DFT results

Formula & Symmetry & Case & Method & Remark & Electron affinity χ [eV] & experiment \\
\hline
vacancy-ordered double perovskite cesium hexachloroplumbate(IV) & - & (111) facet, 12.5 Å thin film & PBE+D3(BJ) & - & 5.3 & - \\
InBiSe$_3$ & - & two-dimensional crystal & GGA-PBE & doubtful & 4.4 & - \\
(11$\bar{2}$0)-oriented AlInPAs surface & R3m & 6.2 Å thin film & GGA-PBE & - & 4.7 & - \\
beta-GaS & P63/mmc & sheet, 1 layer & PBE+D3(BJ) & - & 3.7 & - \\
orthorhombic Bi2Se3 & Pnma & (001) surface, 5.7 Å film & HSE06@PBE & - & 4.4 & - \\
3R-tungsten disulfide & R3m & two-dimensional crystal, 3 layers thick & rev-vdW-DF2 & doubtful & 4.1 & - \\
aluminum phosphate (AlPO$_4$) & P2$_1$ & (001) facet, 4.5 Å thin film & GGA-PBEsol & - & 2.7 & - \\
(100)-oriented AlGa$_2$As$_3$ surface & Imm2 & 10.0 Å thin film & HSE06@PBE & - & 4.0 & - \\
molybdenum disulfide (MoS$_2$) & - & two-dimensional crystal & HSE & - & 4.0 & - \\
(110)-oriented zinc-blende Si$_{0.5}$Ge$_{0.5}$ surface & - & 9.8 Å thick hydrogen-passivated film & HSEsol & - & 3.3 & - \\
(100)-oriented Al$_2$GaAs$_3$ surface & I$\bar{4}$m2 & 10.1 Å thin film & r2SCAN+D3(BJ) & - & 4.4 & - \\
In$_2$SbBi & - & (11$\bar{2}$0)-cut slab, ~7 Å thick ({110} of the parent cubic lattice) & GGA-PBE & - & 4.1 & - \\
(100)-oriented ordered Sn$_{0.5}$Si$_{0.5}$O$_2$ surface & P$\bar{4}$2$_1$m & 4.5 Å thin film & PBE0@PBE & - & 4.4 & - \\
In3AlGaN2As3 & Cm, no. 8 & (010) face, 3.9 Å thin film & HSE03 & - & 3.5 & - \\
(110)-oriented ordered Si$_{1.5}$Ge$_{0.5}$C surface & C222$_1$ & 9.1 Å thin film & HSE03 & - & 4.1 & - \\
lead bromide (PbBr$_2$) & Cmce & two-dimensional crystal, 3 layers thick & LAK & - & 4.1 & - \\
WMoO4 & - & Cr substituting for Mo in a sheet, 1 in 6 & AM05 & doubtful & 5.6 & - \\
(010)-oriented α-vanadium pentoxide surface & Pmmn & 11.6 Å thin film & r²SCAN & - & 5.5 & V2O5 (Pmmn): electron affinity 6.46 eV \\
Ga8Se5S3 & - & sheet & GGA-PBEsol & doubtful & 3.8 & - \\
(11$\bar{2}$0)-oriented In$_3$As$_2$Sb surface & P3m1 & 6.6 Å thin film & MS2 & - & 4.6 & - \\
antifluorite Mg2Ge & Fm-3m & (111) surface, 3.7 Å film & PW91 & - & 3.0 & - \\
r-boron nitride & R3m & two-dimensional crystal, 2 layers thick & rVV10 & doubtful & 1.3 & BN (cubic, F-43m): electron affinity -0.3 eV \\
(100)-oriented ordered Zr$_{0.5}$Ti$_{0.5}$O$_2$ surface & I$\bar{4}$m2 & 5.8 Å thin film & LDA & - & 4.4 & - \\
ordered In$_{0.75}$Ga$_{0.25}$S & - & two-dimensional crystal & LDA & doubtful & 4.8 & - \\